Within CHGNet 0.3.0 (machine-learned potential), AuIn2 (Fm-3m) (+1.5% uniaxial strain along [110], other dimensions held) is found to have a lowest ω$_{opt}$(Γ) (< 0 if imaginary) of 51.66 cm^-1.
TiNbCr$_4$ (F-43m) was studied in DFT-PBEsol, where its lowest ω$_{opt}$(Γ) (< 0 if imaginary) equals 209.2 cm^-1.